Simulation summary

We ran r2SCAN meta-GGA on tetragonal rutile VO₂ and found that its net magnetization is 0.33 μB/atom. When HfLi₂RbCsSe₄ (P2) is calculated with r2SCAN meta-GGA, the theoretical density is 4.295 g cm⁻³, the avg. NN distance r_NN is 2.799 Å, the unit-cell parameter a is 6.333 Å, the lattice constant b is 6.305 Å, the lattice parameter c is 7.635 Å and the angle between the a and c axes of the conventional cell is 112.8 °. We ran r2SCAN meta-GGA on PbLi₂GeSeS₃ (Cm) and found that its volume is 21.8 Å³/atom. When Ba2SrAs2 (P-3m1) (+1.5% biaxial strain in the (0001) plane, other dimensions held) is calculated with HSE06 hybrid DFT, the calculated lowest direct band-gap energy E_dir is 1.053 eV, the strain energy is 4.143 meV/atom and the direction-averaged in-plane stress σ_ip (positive for tension) is 1.173 GPa. When TiSb₂Rh₉ (P-3m1) is calculated with GAM, the formation enthalpy is -0.48 eV atom⁻¹. We ran TPSS on YLa₃C₈ (Immm) (remark: doubtful: it includes the strain energy of another functional's geometry) and found that its formation enthalpy is -0.37 eV atom⁻¹. We ran DFT (PBEsol) on IrTaGe (F-43m) (+2.4% biaxial strain in the (110) plane) and found that its strain energy is 19.69 meV/atom and its direction-averaged in-plane stress σ_ip (positive for tension) is 7.420 GPa. When SnSi₂ (I-4m2) (+2% biaxial strain in the (001) plane, other dimensions held) is calculated with r2SCAN meta-GGA, the avg. NN distance r_NN is 2.528 Å, the shortest bond length from Si to its first coordination sphere is 2.456 Å and the d_max from Si to its first coordination shell is 2.609 Å. When Cu₄Au (I4/mmm) is calculated with HSE06 hybrid DFT, the calculated band gap E_g is 0.00 eV. When SnZn₂ (Fm-3m) is calculated with PET-MAD-S 1.6 (machine-learned potential), the longitudinal sound speed in the polycrystalline material is 3.349 km s⁻¹, the speed of sound (shear waves, polycrystal) is 1.266 km s⁻¹ and the Debye temperature derived from elastic moduli is 154.3 K. When Al₆WNbNi₄ (C2/m) is calculated with HSE06 hybrid DFT, the lowest zone-center optical phonon frequency (negative if imaginary) is 62.36 cm-1. When InSbS₄ (P2/m) is calculated with LDA+SOC, the calculated lowest direct band-gap energy E_dir is 0.627 eV.